Calculated properties

α-cristobalite SiO<sub>2</sub>(101) slab bearing 4.9 single silanols (≡Si-OH) per square nanometer of surface, gain peak (mostly the O-H stretch of weakly hydrogen-bonded OH bonded to Si) in the infrared difference spectrum (after less before, reacting groups only, field normal to the surface, 20 cm-1 line width) of the step O-MoCl4* + H2S → O-MoCl3(SH)* + HCl (earlier: MoCl5 binds at O-H and loses Cl as HCl), lateral cell size 1.6 nm²
functional: r²SCAN+rVV10
remark: not checked against measurements; the product may have lower forms
per-cell gain in infrared absorption intensity, given as that of one equally tall line: 13 km/mol